DFT results

Calculations on Sr at the Bi position (Sr_{Bi}) (6-fold site) in pilsenite (Bi4Te3) (1 in 16) with PET-OMAD-S (machine-learned potential) yield a substitution energy of -2.68 eV. Calculations on S at the Se position (S_{Se}) in tetragonal Cu2SiSe4 in I-42m, #121 (1 in 20) with GGA-PBEsol yield a substitution energy of -0.30 eV.